DFT results

When an O atom (neighbours Zn at 1.88 Å (which has 3 O), Zn at 1.93 Å (4 O), In at 2.01 Å (4 O); 3.39 Å from the defect) at an O vacancy (charge +2; the missing O was bonded to 2 In and 1 Zn; nearest metals Zn at 2.8 Å, In at 2.9 Å, Zn at 3.2 Å, In at 3.3 Å and Ga at 3.6 Å) in amorphous InGaZnO₄ with a low mass density of 5.53 g cm⁻³ (broadened by 1 eV, energy scale aligned to the experimental peak of ZnO) is calculated with r2SCAN with a full core hole (remark: not checked against measurements; a learned potential made the glass), the peak absorption cross section at the oxygen K edge (1st peak out of 3) is 0.98 Mb, the O K-edge XANES peak height (absolute cross section, 2nd of 3 peaks) is 0.75 Mb and the σ_abs at the 3rd of 3 O K-edge peaks is 0.53 Mb.